First-principles data

Task: estimate the r²SCAN result for Ni7Pt in Fm-3m.
Answer: elastic shear modulus 98 GPa and E-modulus 255 GPa

Task: estimate the r2SCAN+rVV10 result for lutetium oxysulphide (Lu2O2S) in P-3m1.
Answer: magnetization M 0.0 μB per atom

Task: estimate the r²SCAN result for La2 Se4 Sr1 in I-42d.
Answer: enthalpy of formation -2.4 eV/atom

Task: estimate the r²SCAN result for Ca3 Cd8 in Immm.
Answer: enthalpy of formation -0.3 eV/atom

Q: What does r²SCAN give for B3 Ni7 in P63mc (slab: large) (remark: −1.00 eV on another face)?
A: The N adsorption energy (r2SCAN) is -0.79 eV.

Task: estimate the the study of adsorption in HSE06+D4 (starting from r2SCAN's structures) result for the (001) Ag6 Hf1 Y1 surface in P4mm.
Answer: adsorption energy of oxygen from HSE06 with the D4 dispersion correction 2.36 eV

Q: What does HSE give for dicesium dimolybdate (Cs2Mo2O7) in P-1?
A: The calculated energy band gap is 5.6 eV.

Task: estimate the r²SCAN result for kagome CoSn.
Answer: maximum local magnetic moment 1.11 μB, saturation magnetic polarisation J_s 0.00 T, unsigned degree of spin polarisation at E_F 0.00 % and energy gain of the FM state over the most stable alternative spin configuration -26.6 meV per magnetic atom